Within non-SCC DFTB (tight binding), α-quartz SiO2 in P3221 (+1.5% uniaxial strain along [0001]) is found to have an energy relative to the unstrained cell of 0.586 meV/atom and a uniaxial stress, positive in tension of 1.012 GPa.
Ti6O in P-31m (-2% uniaxial deformation along [11-20]) was studied in CHGNet 0.3.0 (machine-learned potential), where its energy relative to the unstrained cell equals 0.626 meV/atom and its uniaxial stress, positive in tension equals -0.652 GPa.
Pb4CdSTe4 in R-3m ((0001) biaxial strain, ε = +0.8%) was studied in PBEsol, where its energy relative to the unstrained cell equals 0.785 meV/atom and its mean in-plane stress, positive in tension equals 0.514 GPa.
Si2GeSn in Fmm2 (+1% uniaxial strain along [001]) was studied in optB88-vdW, where its energy relative to the unstrained cell equals 0.653 meV/atom and its uniaxial stress, positive in tension equals 0.812 GPa.
Within PET-OMAD-S+D3(BJ) (machine-learned potential), GaAlSb2 in P3m1 (-1% uniaxial deformation along [0001]) is found to have an energy relative to the unstrained cell of 0.851 meV/atom and a uniaxial stress, positive in tension of -0.970 GPa.
Within MACE-MPA-0 (machine-learned potential), Ba2MnTeO6 in Fm-3m (+0.75% biaxial strain in the (001) plane) (remark: not the ground state) is found to have an energy relative to the unstrained cell of 0.875 meV/atom and a mean in-plane stress, positive in tension of 1.251 GPa.
Within rev-vdW-DF2, zirconium diselenide (ZrSe2) in R-3m ((0001) biaxial strain, ε = -0.75%) is found to have an energy relative to the unstrained cell of 1.243 meV/atom and a mean in-plane stress, positive in tension of -0.966 GPa.
Within rev-vdW-DF2, WMoS4 in P-6m2 ((0001) biaxial strain, ε = +1.5%) is found to have an energy relative to the unstrained cell of 6.852 meV/atom and a mean in-plane stress, positive in tension of 3.999 GPa.
Within CHGNet 0.3.0 (machine-learned potential), CrTiSi3C5 in P3m1 ((0001) biaxial strain, ε = -1%) is found to have an energy relative to the unstrained cell of 1.748 meV/atom and a mean in-plane stress, positive in tension of -3.021 GPa.
Within MACE-MPA-0 (machine-learned potential), AuAg3 in I4/mmm (-2% biaxial strain in the (001) plane) is found to have an energy relative to the unstrained cell of 3.745 meV/atom and a mean in-plane stress, positive in tension of -1.789 GPa.
SrCa2F6 in P-31m ((0001) in-plane biaxial strain of +1.6%, no out-of-plane cell relaxation) was studied in PBEsol, where its energy relative to the unstrained cell equals 3.962 meV/atom and its mean in-plane stress, positive in tension equals 2.309 GPa.
Within Vashishta (force field), silicon carbide (SiC) in P3m1 (+3% strain along the [11-20] axis, no transverse cell relaxation) is found to have an energy relative to the unstrained cell of 10.86 meV/atom and a uniaxial stress, positive in tension of 10.78 GPa.
w-aluminum nitride (+0.75% shear, axes [0001] and [1-100]) was studied in MS1, where its energy relative to the unstrained cell equals 0.210 meV/atom and its shear stress equals 0.905 GPa.
NaCuC2 in P4/mmm (-0.5% uniaxial strain along [100]) was studied in PBEsol, where its energy relative to the unstrained cell equals 0.049 meV/atom and its uniaxial stress, positive in tension equals -0.186 GPa.
Cu3Au-type Pt3In ((111) biaxial strain, ε = +0.8%) was studied in PET-OMAD-S (machine-learned potential), where its energy relative to the unstrained cell equals 1.919 meV/atom and its mean in-plane stress, positive in tension equals 2.373 GPa.
AgBiOSe in P4/nmm ((110) biaxial strain, ε = +1.5%) was studied in PBEsol, where its energy relative to the unstrained cell equals 3.783 meV/atom and its mean in-plane stress, positive in tension equals 2.125 GPa.
Within Tersoff (force field), SiGe7 in P-4m2 (-3% uniaxial strain along [110], other dimensions held) is found to have an energy relative to the unstrained cell of 8.972 meV/atom and a uniaxial stress, positive in tension of -4.359 GPa.
InAl3N3As in R3m ((0001) biaxial strain, ε = +1.5%) was studied in LDA (remark: doubtful), where its energy relative to the unstrained cell equals 3.585 meV/atom.
Ta3Ru4Cu in Pmmm (+1.5% uniaxial deformation along [001]) was studied in MACE-MPA-0 (machine-learned potential), where its energy relative to the unstrained cell equals 2.550 meV/atom and its uniaxial stress, positive in tension equals 3.571 GPa.
Within PET-OMAD-S+D3(BJ) (machine-learned potential), BeZnO2 in I-42d ((100) in-plane biaxial strain of +1.5%, no out-of-plane cell relaxation) is found to have an energy relative to the unstrained cell of 4.650 meV/atom and a mean in-plane stress, positive in tension of 5.451 GPa.
Within MACE-MPA-0 (machine-learned potential), BaSrCu3O5 in Amm2 (-3% biaxial strain in the (001) plane, other dimensions held) is found to have an energy relative to the unstrained cell of 17.77 meV/atom and a mean in-plane stress, positive in tension of -7.079 GPa.
Sn3Ge2S10 in P-3m1 ((0001) biaxial strain, ε = -2.4%) was studied in LDA, where its energy relative to the unstrained cell equals 13.00 meV/atom and its mean in-plane stress, positive in tension equals -4.372 GPa.
cristobalite-type germanium oxide in P41212 ((110) in-plane biaxial strain of +3%, no out-of-plane cell relaxation) was studied in LDA, where its energy relative to the unstrained cell equals 3.766 meV/atom and its mean in-plane stress, positive in tension equals 1.428 GPa.
Within r2SCAN, Al4GeO8 in C2/m (+2% strain along the [100] axis, no transverse cell relaxation) is found to have an energy relative to the unstrained cell of 2.882 meV/atom and a uniaxial stress, positive in tension of 4.628 GPa.